Mg2La3LuO8 [Amm2, orthorhombic] | PBEsol | calculated bandgap: 2.60 eV
AuCu2Al [P4/mmm, tetragonal] | EAM (force field) | lowest zone-center optical phonon frequency (negative if imaginary): 112.2 cm⁻¹
YLuIn2O6 [P-3m1, trigonal] | r2SCAN | calculated direct gap Eg,dir: 2.540 eV
Pt3Cu4 [R3m, rhombohedral], (0001) biaxial strain, ε = +1% | HSE06 | calculated bandgap: 0.00 eV